Calculations on Bi8GaB23S48 (space group P1) with r2SCAN+rVV10 yield an atomic volume of 21.7 A^3/atom.
With DFT-PBEsol, we obtain for LaOs4Sb12 (space group Im-3) a mean linear thermal expansion coefficient at 300 K (full QHA, PBEsol) of 8.6 ppm/°C and a fraction of the positive thermal expansion canceled by negative-Grüneisen modes at 300 K (PBEsol) of 0.0 %.
Calculations on rhombohedral BiInBr<sub>6</sub> (space group R-3) with DD-RSH-CAM with spin-orbit coupling yield a computed minimum direct energy gap less the fundamental gap with the dielectric-dependent range-separated hybrid DD-RSH-CAM of 0.17 eV.
With DFT-r2SCAN, we obtain for tetragonal Pt<sub>2</sub>CuGa (space group P4/mmm) a ρ of 15.56 g/cm^3, an energy above the lowest-energy combination of other phases of 6 meV per atom, a cohesive energy E<sub>c</sub> of 5.04 eV/atom and a N(E<sub>F</sub>) of 0.19 per eV per atom.
With r2SCAN+rVV10, we obtain for tetragonal PbThTe (space group I4/mmm) (wavelength: 1550, thickness: 10) a plasma energy (minimum over polarisation directions) of 1.09 eV, a ratio of the second-largest to the largest principal plasma energy of 1, a R(1550 nm) of 73 %, a negative of the ratio of the real to the imaginary part of the permittivity at 1550 nm of 1.17, a CIE 1976 lightness (L*) of 73 and an a* of -4.
Calculations on tetragonal Ti<sub>2</sub>In<sub>5</sub> (space group P4/mbm) with DFT-r2SCAN yield an atomic volume of 21.6 A^3/atom.
With DFT-r2SCAN, we obtain for rhombohedral NaSbSe<sub>2</sub> (space group R-3m) an electronic dielectric constant of 10.63, a lowest optical phonon frequency at Γ of 48 cm^-1, a maximum zone-center phonon frequency with LO-TO splitting of 206 cm^-1 and a mean infrared-active phonon frequency of 49 cm^-1.
With r2SCAN+rVV10, we obtain for tetragonal CsRh<sub>2</sub>Si<sub>2</sub> (space group I4/mmm) an E<sub>f</sub> of -0.55 eV/atom.
Calculations on rhombohedral Pd<sub>2</sub>Te<sub>4</sub>Se<sub>3</sub> (space group R3) with r2SCAN+rVV10 yield a ρ of 7.48 g/cm^3, an energy above the lowest-energy combination of other phases of 38 meV per atom, a cohesive energy E<sub>c</sub> of 3.20 eV/atom and a N(E<sub>F</sub>) of 0.51 per eV per atom.
With the Bethe-Salpeter equation (on r2SCAN's bands, from G0W0's gap), we obtain for rhombohedral K<sub>2</sub>HfSe<sub>3</sub> (space group R-3) (gap: G0W0) a computed excitation energy of the lowest bright exciton (using the G0W0 quasiparticle gap) of 2.99 eV.
With DFT-r2SCAN, we obtain for KCo2P2 (space group I4/mmm) (wavelength: 633, thickness: 10) a CIE 1976 a,b chroma of 18, a solar absorptance α<sub>s</sub> (flat surface) of 57 %, a visible light transmission (VLT) at 10 nm film thickness of 33 %, a bandwidth of hyperbolic dispersion of 0.26 eV and a reflectance contrast between polarisations at 633 nm of 14 points.
Calculations on Tm3Ga2Ge3 (space group Cmcm) with a learned potential, quasi-harmonic to first order, on a structure that the potential relaxed and DFT didn't yield a thermal expansion coefficient along the c axis at 300 K from a machine-learned potential of 13.3 ppm/°C.
With DFT-r2SCAN, we obtain for SrHg2Sn2 (space group C2/m) a ρ of 8.50 g/cm^3, an energy above the lowest-energy combination of other phases of -7 meV per atom, a cohesive energy E<sub>c</sub> of 2.25 eV/atom and a N(E<sub>F</sub>) of 0.20 per eV per atom.
With DFT-r2SCAN, we obtain for orthorhombic PbCuScS<sub>3</sub> (space group Cmcm) (remark: without LO-TO splitting) a highest-frequency Γ mode without LO–TO splitting of 308 cm^-1.
With DFT-r2SCAN, we obtain for orthorhombic Y<sub>5</sub>Pt<sub>3</sub> (space group Pnma) a magnetic moment per atom of 0.00 μB per atom.
With DFT-HSE06, we obtain for monoclinic HgV<sub>2</sub>O<sub>6</sub> (mercury(II) metavanadate) (space group C2/m) a computed E<sub>g</sub> (direct) of 3.97 eV.
Calculations on hexagonal CaBeSi (space group P6<sub>3</sub>/mmc) with DFT-r2SCAN yield an E<sub>f</sub> of -0.40 eV/atom.
With r2SCAN+rVV10, from the Fermi surface, we obtain for tetragonal Ti<sub>4</sub>Ag<sub>7</sub>Ga<sub>5</sub> (space group P4/mmm) a directionally averaged Drude plasma energy of 4.61 eV.
With DFT-r2SCAN, we obtain for LiPt (space group P63/mmc) a ρ of 12.31 g/cm^3 and an energy above the lowest-energy combination of other phases of 6 meV per atom.
With DFT-r2SCAN, we obtain for monoclinic Cs<sub>2</sub>W<sub>2</sub>O<sub>7</sub> (cesium ditungstate) (space group P2<sub>1</sub>/c) an atomic volume of 18.5 A^3/atom.
With r2SCAN+rVV10, we obtain for rhombohedral Rb<sub>4</sub>MnZr<sub>2</sub>Cl<sub>12</sub> (space group R-3m) an E<sub>f</sub> of -2.17 eV/atom.
With r2SCAN+rVV10, we obtain for hexagonal La<sub>3</sub>MnBi<sub>5</sub> (space group P6<sub>3</sub>/mcm) a maximum local magnetic moment of 4.17 μ_B, a μ<sub>0M</sub> of 0.17 T, an absolute value of the spin polarization at E<sub>F</sub> of 28 % and an energy by which FM order is favored over the best competing order of 42 meV per magnetic atom.
Calculations on tetragonal ZrTiGeH (space group I4/mmm) with DFT-r2SCAN yield a ρ of 6.36 g/cm^3, an energy above the lowest-energy combination of other phases of 87 meV per atom, a cohesive energy E<sub>c</sub> of 4.83 eV/atom and a N(E<sub>F</sub>) of 0.38 per eV per atom.
With r2SCAN+rVV10, we obtain for monoclinic NH<sub>4</sub>Na<sub>2</sub>I<sub>3</sub> (space group Cm) a magnetic moment per atom of 0.00 μB per atom.